Computed values

According to r²SCAN on PBEsol geometries, randomly placed Sb atoms on Cu sites in Cu in Fm-3m (12.0 per 100 lattice sites) (remark: the lattice partly rebuilt itself on relaxing; a cell changed shape, which a film might not allow) has a N(E_F) of 0.28 states/(eV atom).
According to r²SCAN+rVV10, OH on fluorinated α-Al2O3(0001), terminal F density 5.1 nm⁻², bridging F density 5.1 nm⁻² (molecular adsorption, coverage 0.73 nm⁻²) (remark: not checked against measurements) has an adsorption energy (negative if bound) of -1.08 eV.
According to r²SCAN ΔSCF on HSE06 geometries, an O atom (bonded to 2 Si at 1.62 to 1.65 Å with an angle of 129°; 1.5 Å from the defect's centre; 1.9 Å into the amorphous SiO2 from the interface) at a regular Si-Si bond with added 2 H (charge 0; 1.2 Å into the amorphous SiO2 from the interface) in a stack of Si(001) with an overlayer of SiO2 (remark: atoms' shifts narrowly missed their lab check; one small model of the interface) has an O 1s chemical shift relative to the same atom in the absence of the defect of 0.00 eV.
According to rev-vdW-DF2, a single Ag adatom on clean RuO2(110) has a shortest distance to an O atom at the transition state of the lowest-barrier hop of 2.23 Å, a perpendicular height at the transition state for the most favourable hop, referenced to the clean surface's highest atom of 1.38 Å, a Bader charge in the transition state (TS) of the easiest hop of 0.54 e and an abs(m_s) of the adatom from Hirshfeld partitioning, saddle point of the lowest-barrier hop of 0.01 μ_B.
At the HSE06 level, copper incorporated on the lanthanum sublattice (Cu_La) in hexagonal La2O3 (spin magnetic moments of 0 and 1 μB in charge states 0 and -1, respectively) (remark: it has rearranged away from the named sites; the host also self-traps holes; such energies were too low in their lab check) shows a vertical optical emission energy, defect to valence band, charge -1 before capture of 0.30 eV and an E_abs for hole photoemission to the valence band from q = 0 (vertical) of 2.79 eV.
According to B3LYP-D4/C-PCM, the reaction intermediate of Si-N bond cleavage by HF in water for Si(OH)3-NHSiH3, a molecular cluster model of silicon nitride (4 further explicit waters, etchant at 1 mol/L, associative path; at this point: adduct) has an interatomic distance r(Si-N) for the bond to the departing group of 1.990 Å, a new Si–F bond length of 1.701 Å and an angle between the newly bound group and the leaving group at the reaction center of 176 °.
According to B3LYP-D4/C-PCM, the first intermediate in the aqueous cleavage of the Si-O bond of SiF-O at a corner of the prism Si6O9, on the edge between its two triangles, whose other corners bear H (a cluster model of SiO2) by acid hydrolysis with H3O⁺ (3 further explicit waters, etchant at 1 mol/L, associative path; at this point: adduct) has an interatomic distance r(Si-O) for the bond to the departing group of 1.654 Å.
According to PBEsol ΔSCF on r²SCAN+rVV10 geometries, a surface Al atom (bonded to 3 N, and to F of the adsorbate; 0.1 Å below the adsorbate-free surface's top heavy atom) beside intact adsorbed octafluorocyclobutane on bare AlN(10-10) (coverage 1.08 per nm²) (remark: its lab check passed, but had no case like this) has a ΔBE(Al 2p3/2) vs. the substrate peak of 0.85 eV.
At the ωB97M-V/C-PCM//B3LYP-D4 level, the wet-etch step in which aqueous HF2⁻ and NH4⁺ together break the Ge-Si bond of the SiGe model GeH2(OH)-SiH3 (1 M pre-complexed etchant, +3 explicit H2O, direct reaction, no adduct formed) (remark: this method missed its lab check) shows a Gibbs free energy of the reactant complex relative to the separated reactants at 25 °C of 25.2 kJ/mol, a Gibbs free energy of the transition state (Ge–F formation, Ge–Si cleavage and H transfer) relative to the separated reactants at 25 °C of 153.3 kJ/mol and a Gibbs free energy of the product complex relative to the separated reactants at 25 °C of -17.3 kJ/mol.
According to HSE06, an aluminum–carbon defect pair (Al_Si–C_Si) in 3C-SiC (3C polytype, charge 0, spin 1/2, about Cs symmetry, nucleus: Si with 4 C at 1.88 to 1.93 Å, 3.31 Å from the atom with the most spin, mean of 2 alike) (remark: the isotropic part lacks core polarization) has an isotropic HFCC of ²⁹Si of 4.93 MHz and a b(²⁹Si) (A∥ = a + 2b) of -0.25 MHz.
According to PBEsol (partly with r²SCAN force constants) + T-matrix and Boltzmann transport, interstitial Al in zinc-blende InP in F-43m (charge +2, 1 unpaired electron, no free-carrier scattering) (remark: the same calculation in r2SCAN missed its lab check on dopants that give free carriers; the defect's scattering is probably a little low; leaves out scattering by the defect's spin or reorientation) has a defect density required to reduce the lattice thermal conductivity by 10% at room temperature of 4.4e+18 per cm³ and a defect density required to reduce the lattice thermal conductivity by 50% at room temperature of 6.8e+19 per cm³.
According to DD-RSH-CAM + a hydrogenic model with r²SCAN's band mass, tantalum incorporated on the lead sublattice (Ta_Pb) in galena (PbS) (remark: spin-orbit coupling matters here, and is left out; less sure for a partly filled d or f shell; this method missed its lab check) has a trap level E_t − E_v (3+/2+) of 0.59 eV, a trap depth E_c − E_t (3+/2+) of 0.00 eV, a trap level E_t − E_v (2+/+) of 0.59 eV, a trap depth E_c − E_t (2+/+) of 0.00 eV, a trap level E_t − E_v (+/0) of 0.59 eV and a trap depth E_c − E_t (+/0) of 0.00 eV.
At the ωB97X-D3(BJ) level, the reactant complex of the gas-phase ligand exchange NiCl2 + SiH3N(CH3)2 → Ni(N(CH3)2)Cl + SiH3Cl (triplet electronic state) shows an interatomic distance R(Ni-Cl) for the bond cleaved during the reaction of 2.14 Å, a MBO(Ni–Cl) for the bond broken during the reaction of 0.96, an interatomic distance R(Si-N) for the bond cleaved during the reaction of 1.79 Å, a MBO(Si–N) for the bond broken during the reaction of 0.88, a Ni–N distance (bond formed in the reaction) of 2.04 Å and a Mayer bond order of the Ni–N bond formed in the reaction of 0.47.
According to HSE06 on r²SCAN geometries, an O atom (bonded to 2 In, 1 Ga and 1 Zn; 2.51 Å from the defect) at an O vacancy holding two H (charge 0; as two H on metals; the missing O was bonded to 2 In, 1 Ga and 1 Zn; nearest metals In at 2.0 Å, In at 2.2 Å, Ga at 2.3 Å, Zn at 2.8 Å and Ga at 3.3 Å) in amorphous In-Ga-Zn oxide (In:Ga:Zn = 3:1:2) (remark: such values missed their lab check; a learned potential made the glass; includes a lasting rearrangement of the glass) has a ¹⁷O QCC (C_Q) of -2.03 MHz.
According to LAK on r²SCAN geometries, a Zn atom (bonded to 4 O; 3.70 Å from the defect) at an O vacancy holding two H (charge 0; as two H on metals; the missing O was bonded to 2 Ga and 2 Zn; nearest metals Zn at 1.9 Å, Ga at 2.0 Å, Ga at 2.1 Å, Zn at 2.4 Å and Zn at 3.4 Å) in amorphous indium gallium zinc oxide with an atomic ratio of In:Ga:Zn = 1:3:2 (remark: such values missed their lab check; a learned potential made the glass) has a C_Q(⁶⁷Zn) of 23.7 MHz.
According to r²SCAN ΔSCF on r²SCAN+rVV10 geometries, an Al atom (bonded to 2 C, and to 3 Co of the surface) of intact adsorbed AlEt3 on bare Co(0001) surface (at a coverage of 1.19/nm²) (remark: not checked against measurements; partly dissociated, with a bond stretched by over 18%; at best metastable, as a reacted form is lower) has a core-level Al 2p3/2 binding-energy shift (relative to Al bonded to 3 C in gaseous AlEt3, after adding the adsorbate-free surface's work function) of -1.50 eV, an initial-state part of the Al 2p3/2 shift (relative to Al bonded to 3 C in gaseous AlEt3, after adding the adsorbate-free surface's work function) of 1.31 eV and a final-state (screening) part of the Al 2p3/2 shift (relative to Al bonded to 3 C in gaseous AlEt3, after adding the adsorbate-free surface's work function) of -2.81 eV.
At the HSE06 on r²SCAN geometries level, an O atom (neighbours Ga at 1.86 Å (which has 4 O), Ga at 1.89 Å (4 O), Zn at 1.99 Å (4 O); 2.47 Å from the defect) at an O vacancy (charge +2; the missing O was bonded to 2 Ga and 1 Zn; nearest metals Zn at 2.1 Å, Ga at 2.4 Å, Ga at 2.6 Å, Ga at 2.9 Å and Ga at 3.2 Å) in amorphous oxide of Ga and Zn in the atomic ratio 5:1 (remark: such values missed their lab check; a learned potential made the glass) shows a ¹⁷O QCC (C_Q) of 5.61 MHz and an asymmetry η_Q of the quadrupole coupling tensor of 0.46.
According to ωB97X-D3(BJ), the saddle point for the gas-phase Nb(CH3)3Cl2 + HCOOH → Nb(HCOO)(CH3)2Cl2 + CH4 protonolysis reaction (S = 0 pathway) has a r_H–C (forming bond) of 1.47 Å and a forming-bond H-C Mayer BO of 0.34.
According to r²SCAN molecular dynamics, the recoil ejection of SiF3 from the surface of Si(100)-(2×1), with one H on each dimer atom, then modified (added HF: 5.1 per nm²) (kick along the outward normal to the group SiF3 as a whole, which has 1 Si-Si bond to the surface and whose Si lies 1.48 Å below the highest atom, 1.18 nm² cell at 0 K, one trajectory after a recoil of 5.412 eV) has a potential energy change at 14.8 fs of 0.48 eV, a potential energy change at 31.3 fs of 1.26 eV, a potential energy change at 49.3 fs of 2.03 eV, a potential energy change at 71.8 fs of 2.83 eV, a potential energy change at 100.3 fs of 3.77 eV and a potential energy change at 164.8 fs of 4.18 eV.
At the r²SCAN+rVV10 level, the reaction In(CH3)3(g) → In(CH3)2* + CH3* (dissociative adsorption; In(CH3)2 goes to the Ge rest atom and CH3 to the Ge adatom) at an adatom and the nearest rest atom (bare Ge and bare Ge) on clean Ge(111)-(2×2) with adatoms (1.66 nm² simulation cell) (remark: this method missed its lab check on barriers) shows an energy barrier measured from the adsorbed state of 0.15 eV, a TS energy vs. separated reactants of -0.80 eV and an activation energy for the back reaction of 1.01 eV.
At the TASK on r²SCAN+rVV10 geometries level, a shorted capacitor of polar (Pca21) Hf0.5Zr0.5O2 (111) between Rh(111) electrodes (6 cation planes thick, ordered alloy, fcc Rh strained to fit the film, abrupt single-domain model, polarization counted from cubic fluorite, with 1/2 O added and 1/2 H added for each outermost cation at its top interface, polarized away from the top interface) (remark: the same calculation in HSE06 missed its lab check) shows a conduction-band offset from the electrode Fermi level (P away from the interface) of 2.69 eV, an electron injection barrier at the electrode to which the polarization points of 2.62 eV, a Schottky barrier for holes Φ_Bp (P away from the contact) of 2.65 eV and a Φ_p (P pointing toward the interface) of 2.72 eV.
At the r²SCAN level, nitrogen in an interstitial position (N_i) in zinc blende GaAs in F-43m, cubic (ground-state configuration in each charge state) (remark: the spin is unsure) shows a lowest of the three principal elastic dipole components, charge +1, Fermi level pinned to the VBM (positive = lattice dilation) of -4.1 eV, an elastic dipole P_mid (intermediate eigenvalue, positive for outward expansion of the crystal), charge +1, E_F = VBM of 7.7 eV and a maximum eigenvalue of the elastic dipole tensor P_ij for q = +1 and E_F = E_VBM (positive = expansive) of 13.6 eV.
At the r²SCAN+rVV10 level, 1,1,1,5,5,5-hexafluoro-2,4-pentanedione (enol tautomer) adsorbed on bare Pd(111) (molecular adsorption, coverage 0.95 nm⁻²) shows a slab deformation energy of 0.13 eV, an energy cost of distorting the adsorbate from its free geometry to its adsorbed geometry of 1.40 eV, an interaction term of the adsorption energy, with adsorbate and surface in their deformed geometries of -3.36 eV and an E_c^nl contribution to E_ads of -0.85 eV.
At the harmonic transition-state theory on r²SCAN+rVV10//rev-vdW-DF2 level, the reaction AlH(CH3)2Cl* + TiCl3* → Ti(CH3)Cl3* + AlH(CH3)Cl* on Al-terminated Al3Ti(110) (remark: the same calculation in rev-vdW-DF2 missed its lab check on barriers; may include the slab's own magnetism; a lower path, on which other bonds change too, may exist) shows a log10(k_f/s⁻¹) at 200 °C, per site at unit coverages of 2.8, a log10(k_f/s⁻¹) at 300 °C, per site at unit coverages of 4.4 and a log10(k_f/s⁻¹) at 400 °C, per site at unit coverages of 5.5.